Simulation summary

1. wurtzite SiGe (space group P63mc): Tersoff (force field) atomic volume 21.3 Å3/atom